Calculated properties

At the PBEsol level, Ba5SrLa2In8 [I4/mmm] (+1% biaxial strain in the (100) plane) shows a volume of 34.7 Å3/atom. According to PBEsol, LuFe2CoC [P4/mmm, #123] (remark: doubtful: the cell is unstable against strain in DFT) has a Hill-averaged shear modulus GH of 100.2 GPa, a Young's modulus (Voigt–Reuss–Hill average) of 259.3 GPa, a C11 of 400.7 GPa, a C12 of 137.5 GPa, a C13 of 120.7 GPa and a C33 of 336.0 GPa. According to r2SCAN, La2Pt3Ag3 [Amm2, #38] (+2.4% equibiaxial strain in (001)) has an electronic density of states near the Fermi level (within about 0.2 eV) of 0.467 states/eV per atom, a strain energy Es of 9.900 meV atom⁻¹ and a direction-averaged in-plane stress σip (positive for tension) of 2.902 GPa. At the HSE06 level, Al3NiRh [P3m1, #156] shows a frequency of the lowest Γ-point optical mode (negative values denote imaginary frequencies) of 193.0 cm⁻¹.